Simulation summary

crystal; symmetry; method; result
MnMg₂N₃; Cmc2₁; r2SCAN and HSE06; "elastic constant (C11) 250 GPa; elastic constant (C12) 107 GPa; elastic constant (C13) 114 GPa; elastic constant (C22) 243 GPa; elastic constant (C23) 130 GPa; elastic constant (C33) 101 GPa"
GaFeTb₃S₇; P6₃; r2SCAN and HSE06; "elastic constant (C11) 111 GPa; elastic constant (C12) 43.2 GPa; elastic constant (C13) 47.3 GPa; elastic constant (C33) 107 GPa; elastic constant (C44) 37.4 GPa"